Q: What does PBEsol give for In2TeMoO8 [Cmmm]?
A: The volume is 12.5 Å³ per atom.

Task: estimate the r2SCAN result for Pb2CGe [R3m].
Answer: volume 25.2 Å³ per atom

Task: estimate the PBEsol result for Mg6SeSTe4 [Cm] (remark: doubtful: it relaxed to a cell whose proportions differ from the given one's by over 8%).
Answer: volume 30.0 Å³ per atom

Q: What does rVV10 give for As5P3 [P1]?
A: The volume is 23.1 Å³ per atom.